{"formula": "GeSi2N4", "sg": "Pm", "case": "under uniaxial strain of +0.8% in the [001] direction", "xc": "HSE06@PBE", "computed minimum direct energy gap [eV]": 5.337}
{"formula": "lead tin fluoride", "sg": "C222_1", "case": "+2% equibiaxial strain in (010), other strain components zero", "expt.": "unstrained PbSnF4 (fluorite, Fm-3m): band gap 3.5 eV (quenched to room temperature)", "xc": "DFT-PBEsol", "computed energy band gap [eV]": 3.21}
{"formula": "CoF3", "sg": "Pm-3m", "expt.": "CoF3 (rhombohedral VF3 type, R-3c): ordered moment 4.4 μB (for Co, neutron diffraction)", "xc": "DFT-PBE", "remark": "doubtful", "electronic density of states near the Fermi level (within about 0.4 eV) [states/eV per atom]": 0.877, "spin polarization near EF [%]": -65.41, "largest on-site spin moment [μ_B]": 2.751}
{"formula": "NiAs-type chromium monotelluride", "sg": "P6_3/mmc", "case": "in the ferromagnetic phase", "expt.": "CrTe (P63/mmc): a = 3.981 Å", "xc": "DFT-PBE", "unit cell dimension a [angstrom]": 4.128, "lattice parameter c [angstrom]": 6.293, "volumetric mass density [g/cm3]": 6.422, "average nearest-neighbour interatomic distance [angstrom]": 2.856}
{"formula": "ZrCd2", "sg": "Fd-3m", "case": "in the unit cell of ZrZn2", "xc": "DFT-PBEsol", "electronic density of states near the Fermi level (within about 0.2 eV) [states/eV per atom]": 1.227, "modulus of rigidity (Hill average) [GPa]": 103.7, "E_Hill [GPa]": 278.0, "elastic stiffness c11 [GPa]": 424.6, "elastic stiffness c12 [GPa]": 221.6, "elastic stiffness c44 [GPa]": 105.3}
{"formula": "KBiGe2O6", "sg": "I-42m", "xc": "r²SCAN+rVV10", "computed energy band gap [eV]": 1.76}
{"formula": "rubidium hydride", "sg": "Fm-3m", "case": "in the unit cell of KH", "xc": "HSE06@PBE", "computed energy band gap [eV]": 3.68}
{"formula": "MgCdZnSe3", "sg": "P3m1", "xc": "DFT-PBE", "B0 [GPa]": 48}